Formula; Case; Theory; Remark; Absolute vacuum-level difference between the two surfaces [eV]
vacuum-separated ZrO₂ (110) slab containing 8 cation planes and constructed from the cubic structure (space group Fm-3m); with 2 H2O taken up on each face per 36 Å² cell; r²SCAN on r²SCAN+rVV10 geometries; "not checked against measurements; the film left that phase as it relaxed, and what it became depends on the search; sensitive to the arrangement of H"; 0.02